Computed values

formula	case	functional	remark	result
Zr-substituted SrZrO3 perovskite (1 Zr replacing Sr, 1 Sr vacancy, 8-f.u. cell)	lowest arrangement found, stress-free, space group Pmm2	HSE06 on r2SCAN+rVV10 geometries	not checked against measurements	computed band gap 5.25 eV
bilayer of GaSe-type Ga2SSe (S-Ga-Ga-Se from the bottom) in AbbA BccB stacking	sites lettered from the bottom, anions in capitals	r2SCAN+rVV10	not checked against measurements	computed band gap 2.12 eV
Y-doped polar orthorhombic HfO2 (Pca2₁) with Y on 6.25% of cation sites and charge-compensating vacancies on 1.56% of O sites	clamped to the polar phase's (001) plane at -3% biaxial strain, in its own lowest orientation, one quasi-random Hf30Y2O63 cell	HSE06 on r2SCAN+rVV10 geometries	not checked against measurements	computed band gap (counting any defect levels) 4.97 eV
polar orthorhombic (Pca21) HfO2 with Al on 6.25% of the cation sites and Ta on 6.25% of the cation sites	clamped to the polar phase's (001) plane at 0% biaxial strain, in its own lowest orientation, one quasi-random Hf28Al2Ta2O64 cell	DFT (r2SCAN)	not checked against measurements	computed band gap (counting any defect levels) 4.27 eV
bilayer of ZrSSe (Se-Zr-S from the bottom) on PtSe2 in AbC AcB stacking	sites lettered from the bottom, anions in capitals, strained to a common lattice	HSE06 on r2SCAN+rVV10 geometries	not checked against measurements	computed band gap 0.98 eV
Ca-Ti co-doped h-BN-like AlN (16.7% Ca, 16.7% Ti of cation sites), constrained to be planar	clamped to the wurtzite phase's (0001) plane at +1% biaxial strain, one quasi-random Al32Ca8Ti8N48 cell	HSE06 on r2SCAN+rVV10 geometries	this method missed its lab check	computed band gap (counting any defect levels) 1.50 eV
tetragonal (P42/nmc) HfO2 with S on 1.56% of the anion sites	stress-free, Hf32O63S cell	HSE06 on r2SCAN+rVV10 geometries	not checked against measurements; the tetragonal cell is distorted, and is tetragonal only on average	computed band gap (counting any defect levels) 5.23 eV
wurtzite ZnO doped with 25% Mn on the cation sites	stress-free, one quasi-random Zn36Mn12O48 cell	hybrid DFT (HSE06)	this method missed its lab check; an electronic state is unsure	computed band gap (counting any defect levels) 1.21 eV
(Mg, Ge)-codoped w-AlN with Mg on 16.7% and Ge on 16.7% of cation sites	stress-free, one quasi-random Al32Mg8Ge8N48 cell, lowest unconstrained path found for polarization reversal in 48 formula units	HSE06 on r2SCAN+rVV10 geometries	-	computed band gap (at the transition state) 3.37 eV
zinc blende GaN co-doped with 12.5% Li and 25% Hf on the cation sites	stress-free, one quasi-random Ga30Hf12Li6N48 cell	DFT (PBEsol)	the same calculation in HSE06 missed its lab check	computed band gap (counting any defect levels) 0.86 eV
1L AgLaP2S6 (CuInP2S6 prototype)	relaxed from a polar start, dipole pointing down	PBEsol with spin-orbit coupling	not checked against measurements	computed band gap 2.32 eV
antipolar Pbca phase of Hf0.5Zr0.5O2 with Ga substituted on 12.5% of the cation sites and 3.12% of the O sites vacant for charge compensation	clamped to the polar phase's (001) plane at -2% biaxial strain, in its own lowest orientation, one quasi-random Hf14Zr14Ga4O62 cell	DFT (r2SCAN)	not checked against measurements	computed band gap (counting any defect levels) 4.28 eV